Within DFT (r2SCAN), LuY2As3 [P-3m1] is found to have an E_form of -1.77 eV/atom.
Within HSEsol, CuInTe2 [I-42d] is found to have an E_form of -0.40 eV/atom. Experiment gives CuInTe2 (I-42d) a formation enthalpy of -107.1 kJ/mol.
Li2Sm2CS2 [R-3m] was studied in DFT (PBE), where its E_form equals -1.24 eV/atom.
Within DFT (r2SCAN), VFeNi2 [P4/mmm] is found to have an E_form of -0.15 eV/atom.
NaNb(BO3)2 [R-3] was studied in DFT (r2SCAN), where its E_form equals -2.65 eV/atom.
Within HSEsol, LiBaScP2 [I-4m2] is found to have an E_form of -1.26 eV/atom.
YCd2 [I4/mmm] was studied in DFT (r2SCAN), where its E_form equals -0.32 eV/atom.
Within DFT (r2SCAN), Ru2P (diruthenium phosphide) [Fm-3m] is found to have an E_form of -0.36 eV/atom.
Within r²SCAN+U, Na2Ni3RuO8 [P-1] is found to have an E_form of -1.26 eV/atom.
matlockite-type strontium chloride fluoride was studied in r²SCAN0, where its E_form equals -3.67 eV/atom.
Within DFT (PBE), BaPt2Cd4 [P42/mnm] is found to have an E_form of -0.48 eV/atom.
Within r²SCAN+U, Mn2O3 (manganic oxide) [Iba2] is found to have an E_form of -1.93 eV/atom. As measured, Mn2O3 (Sc2O3 type, Ia-3) has a formation enthalpy of -957 kJ/mol (298 K).
GdPdSn [P-62m] was studied in DFT (PBE), where its E_form equals -0.92 eV/atom.
Within r²SCAN+rVV10, CaPbF6 [Fm-3m] is found to have an E_form of -2.91 eV/atom.
GdTiTeI5 [P1] was studied in DFT (r2SCAN), where its E_form equals -1.16 eV/atom.
Within DFT (r2SCAN), AlNbN2 [P63mc] is found to have an E_form of -1.24 eV/atom.
KBeP [P-6m2] was studied in LAK, where its E_form equals -0.56 eV/atom.
Np2Mo3Si4 [P21/c] was studied in DFT (r2SCAN), where its E_form equals -0.56 eV/atom.
Within r²SCAN+D4, SbSF [Pmc21] is found to have an E_form of -1.22 eV/atom.
Tc3Fe [P63/mmc] was studied in DFT (r2SCAN), where its E_form equals 0.07 eV/atom.
RbK3ZnO3 [P1] was studied in DFT (PBEsol), where its E_form equals -1.22 eV/atom.
bonacinaite (ScAsO4·2H2O) was studied in r²SCAN+rVV10, where its E_form equals -1.80 eV/atom.
Within DFT (PBE), CrB-type YGe [Cmcm] is found to have an E_form of -0.91 eV/atom.
Sc2ZrAs2Se2 [P2/c] was studied in r²SCAN+rVV10, where its E_form equals -1.59 eV/atom.